First-principles data

| formula | space group | system | functional | longest Cl–neighbour distance in the first coordination sphere [Å] | mean strain normal to the load axis [%] |
|---|---|---|---|---|---|
| AlCl3 | C2/m, monoclinic | under uniaxial strain of -1% in the [010] direction | PBE+D3(BJ) | 2.333 | 0.190 |